Calculated properties

formula & system & functional & remark & result \\
\hline
4L-WSe2 in the AbA/BaB/AbA/BaB stacking configuration & stacking notation starts at the bottom, capitals mark anions & rev-vdW-DF2 & not checked against measurements & distance between neighboring atomic planes at the interface of layers 1 and 2 from the bottom 3.176 Å; distance between neighboring atomic planes at the interface of layers 2 and 3 from the bottom 3.177 Å; distance between neighboring atomic planes at the interface of layers 3 and 4 from the bottom 3.176 Å \\
4-layer MoS2 slab with the stacking sequence AbA CaC BcB CbC & stacking notation starts at the bottom, capitals mark anions & rev-vdW-DF2 & not checked against measurements & distance between neighboring atomic planes at the interface of layers 1 and 2 from the bottom 3.018 Å; distance between neighboring atomic planes at the interface of layers 2 and 3 from the bottom 3.017 Å; distance between neighboring atomic planes at the interface of layers 3 and 4 from the bottom 3.041 Å \\
5-layer stack of BN in Ab Ca Ac Ca Ab stacking & stacking notation starts at the bottom, capitals mark anions & optB86b-vdW & not checked against measurements & distance between neighboring atomic planes at the interface of layers 1 and 2 from the bottom 3.255 Å; distance between neighboring atomic planes at the interface of layers 2 and 3 from the bottom 3.259 Å; distance between neighboring atomic planes at the interface of layers 3 and 4 from the bottom 3.259 Å; distance between neighboring atomic planes at the interface of layers 4 and 5 from the bottom 3.255 Å \\
5-layer stack of WS2 in AbA BcB CaC AbA BaB stacking & stacking notation starts at the bottom, capitals mark anions & r²SCAN+rVV10 & - & distance between neighboring atomic planes at the interface of layers 1 and 2 from the bottom 3.128 Å; distance between neighboring atomic planes at the interface of layers 2 and 3 from the bottom 3.118 Å; distance between neighboring atomic planes at the interface of layers 3 and 4 from the bottom 3.117 Å; distance between neighboring atomic planes at the interface of layers 4 and 5 from the bottom 3.135 Å \\